Computed values

formula; space group; method; ΔE to next VB (same spin) [eV]
LiNbO3-type LiO₃Os; R3c; r2SCAN; 0.19